The band of the symmetric Hf-C stretch of CH bonded to two C and Hf (mixed with the skeletal bend at Hf bonded to five C and three O; one mode per cell) at the reacting site after the step O-Hf(C5H5)(NMe2)(OH)* + H2O → O-Hf(C5H5)(OH)2* + HNMe2 (earlier: HfCp(NMe2)3 binds at O-H and loses NMe2 as HNMe2, then H2O replaces the grafted group's NMe2 with OH, releasing HNMe2) on α-cristobalite SiO2(101) with 4.9 single silanols per nm² (1.6 nm² cell) was studied in DFT-PBEsol (remark: such values missed their lab check in r2SCAN+rVV10; the product may have lower forms; less sure, as it couples to atoms that were held), where its harmonic frequency equals 298 cm-1.